Computed values

When bis(ethylcyclopentadienyl)ruthenium adsorbed on clean (0001) surface of ruthenium (1.01 nm² cell) is calculated with r2SCAN+rVV10 (remark: crowded by its periodic images; the adsorbed molecule has a nearly broken bond), the energy of molecular adsorption, with negative values meaning bound is -2.63 eV.
When HfCl4 adsorbed on amorphous SiO2 with 4.1 Si-CH3 per nm² (1.45 nm² cell) is calculated with ωB97M-V//r2SCAN+rVV10 (remark: not checked against measurements; one patch of a glass that a learned potential made; the slab may have a lower form), the energy of molecular adsorption, with negative values meaning bound is -1.07 eV.
We ran rev-vdW-DF2//r2SCAN+rVV10 on Mo(CO)6 adsorbed on a full inhibitor layer of CF3COOH (bound by CF3COOH + NH2* → C2O2F3* + NH3; 3.4 per nm²) on amorphous Si3N4 with 4.3 NH2 and 4.3 NH per nm² (1.16 nm² cell) (remark: not checked against measurements; one patch of a glass that a learned potential made; the slab has a lower form) and found that its energy of molecular adsorption, with negative values meaning bound is -0.40 eV.
When MoF6 adsorbed on a full inhibitor layer of acetic acid (bound by AcOH → C2H3O2* + ½ H2; 5.6 per nm²) on bare TiN(100) (1.78 nm² cell) is calculated with r2SCAN+rVV10 (remark: not checked against measurements; the adsorbed precursor is ionized, so this holds only at about one per cell), the energy of molecular adsorption, with negative values meaning bound is -1.84 eV.
We ran optB88-vdW//r2SCAN+rVV10 on (cyclopentadienyl)tris(dimethylamido)hafnium adsorbed on a full inhibitor layer of hexanethiol (bound by HexSH → C6H13S* + ½ H2; 6.1 per nm²), less one molecule per cell, on bare Cu(111) (1.48 nm² cell) (remark: not checked against measurements) and found that its energy of molecular adsorption, with negative values meaning bound is -0.83 eV.
We ran optB88-vdW//r2SCAN+rVV10 on MoCl5 adsorbed on a full inhibitor layer of trimethylamine (bound by NMe3 → C3H8N* + ½ H2; 3.3 per nm²) on clean (110) surface of molybdenum (1.54 nm² cell) (remark: not checked against measurements; the inhibitors move aside, over an unknown barrier) and found that its energy of molecular adsorption, with negative values meaning bound is -3.92 eV.
When HfCl4 adsorbed on a full inhibitor layer of hexanethiol (bound by HexSH → C6H13S* + ½ H2; 6.1 per nm²), less one molecule per cell, on bare W(110) (1.48 nm² cell) is calculated with r2SCAN+rVV10 (remark: not checked against measurements; the reference layer relaxed to a lower form), the energy of molecular adsorption, with negative values meaning bound is -0.47 eV.
We ran ωB97M-V//r2SCAN+rVV10 on tricarbonyl(trimethylenemethane)ruthenium adsorbed on a full inhibitor layer of (dimethylamino)trimethylsilane (bound by SiMe3(NMe2) + H* → SiC3H9* + C2H7N; 2.5 per nm²), less one molecule per cell, on OH-terminated amorphous HfO2 (6.7 OH nm⁻²) (1.19 nm² cell) (remark: not checked against measurements; one patch of a glass that a learned potential made) and found that its energy of molecular adsorption, with negative values meaning bound is -0.85 eV.
When chlorotrimethylsilane adsorbed on OH-terminated amorphous Al2O3 (7.2 OH nm⁻²) (1.11 nm² cell) is calculated with HSE06-D3(BJ)//r2SCAN+rVV10 (remark: not checked against measurements; one patch of a glass that a learned potential made; the slab has a lower form), the energy of molecular adsorption, with negative values meaning bound is -0.85 eV.
When SiH3Cl adsorbed on bare Si0.5Ge0.5(100), with buckled dimers (p(2×2)) (1.22 nm² cell) is calculated with rev-vdW-DF2//r2SCAN+rVV10 (remark: not checked against measurements; one random arrangement of the alloy), the energy of molecular adsorption, with negative values meaning bound is -0.41 eV.